Computed values

When Zr3TaIn2C2 [P3m1] is calculated with DFT-HSE06, the lowest ω_opt(Γ) (< 0 if imaginary) is 61.08 cm-1. When Fe5Pt6Ni [Cmmm] is calculated with PET-OMat-S (machine-learned potential), the lowest ω_opt(Γ) (< 0 if imaginary) is 72.33 cm-1. When ordered Hg0.5Zn0.5S0.5Se0.5 [R3m] ((0001) in-plane biaxial strain of -1.5%) is calculated with DFT-PBEsol, the lowest ω_opt(Γ) (< 0 if imaginary) is 30.06 cm-1. We ran SevenNet-0 (machine-learned potential) on Ti2NiAl2 [R3m] and found that its lowest ω_opt(Γ) (< 0 if imaginary) is 52.15 cm-1. We ran DFT-r2SCAN on AuCu3-type UAl3 (+2.25% [001] uniaxial strain) (remark: not the ground state; doubtful) and found that its lowest ω_opt(Γ) (< 0 if imaginary) is 155.3 cm-1. We ran DFT-PBEsol on CoPd2PtNi4 [P4/mmm] and found that its lowest ω_opt(Γ) (< 0 if imaginary) is 108.2 cm-1. We ran DFT (LDA) on ZrPo [P63/mmc] (+0.5% uniaxial strain along [1-100]) and found that its lowest ω_opt(Γ) (< 0 if imaginary) is 96.22 cm-1. We ran EAM (force field) on Fe7Ni3 [C2/m] and found that its lowest ω_opt(Γ) (< 0 if imaginary) is 93.32 cm-1. We ran DFT-r2SCAN on La3NbO7 [Pnma] (-1.2% biaxial strain in the (100) plane) and found that its lowest ω_opt(Γ) (< 0 if imaginary) is 23.69 cm-1, its mean electronic dielectric constant ε_∞ is 4.607 and its orientationally averaged refractive index in the long-wavelength limit is 2.146. When Co6NiGe4 [P3m1] is calculated with DFT-PBEsol, the lowest ω_opt(Γ) (< 0 if imaginary) is 73.52 cm-1. When MnIr2Ge [Fm-3m] is calculated with vdW-DF2, the lowest ω_opt(Γ) (< 0 if imaginary) is 112.7 cm-1. When MnFe2In [P4/mmm] is calculated with DFT-r2SCAN, the lowest ω_opt(Γ) (< 0 if imaginary) is 140.6 cm-1. When CsCl3 [R-3m] is calculated with DFT-PBEsol, the lowest ω_opt(Γ) (< 0 if imaginary) is 37.22 cm-1, the mean electronic dielectric constant ε_∞ is 2.421, the orientationally averaged refractive index in the long-wavelength limit is 1.556 and the signed birefringence (n_ε − n_ω) is 0.452. We ran PBEsol+D3(BJ) on BaSiN2 [I-42d] and found that its lowest ω_opt(Γ) (< 0 if imaginary) is 87.74 cm-1. When Fe2PtPdNi4 [Pmm2] is calculated with MACE-MPA-0 (machine-learned potential), the lowest ω_opt(Γ) (< 0 if imaginary) is 105.4 cm-1. We ran SevenNet-0 (machine-learned potential) on LuNbS4 [C2/c] and found that its lowest ω_opt(Γ) (< 0 if imaginary) is 58.18 cm-1. We ran MACE-MPA-0 (machine-learned potential) on Ti2TaMn3 [P4/mmm] and found that its lowest ω_opt(Γ) (< 0 if imaginary) is 91.76 cm-1. We ran DFT-r2SCAN on TiAu2Ga [P4/mmm] and found that its lowest ω_opt(Γ) (< 0 if imaginary) is 47.80 cm-1. When Na2MgCl2Br2 [Cmmm] is calculated with SevenNet-0+D3(BJ) (machine-learned potential), the lowest ω_opt(Γ) (< 0 if imaginary) is 69.36 cm-1. When Ti5In3 [Cmmm] is calculated with PET-OMat-S (machine-learned potential), the lowest ω_opt(Γ) (< 0 if imaginary) is 84.03 cm-1. We ran PET-OMat-S (machine-learned potential) on Al6VCrMn8 [I4/mmm] and found that its lowest ω_opt(Γ) (< 0 if imaginary) is 112.2 cm-1. When Pb4Zn2N2AsP [Pm] is calculated with MACE-MPA-0+D3(BJ) (machine-learned potential) (remark: doubtful: it relaxed to a cell whose proportions differ from the given one's by over 8%), the lowest ω_opt(Γ) (< 0 if imaginary) is 19.99 cm-1. We ran MACE-MPA-0 (machine-learned potential) on UV2 [Fd-3m] (+4.5% strain along [001], no Poisson relaxation) and found that its lowest ω_opt(Γ) (< 0 if imaginary) is 46.32 cm-1. We ran DFT-PBEsol on PtCuGaIn [F-43m] and found that its lowest ω_opt(Γ) (< 0 if imaginary) is 78.12 cm-1.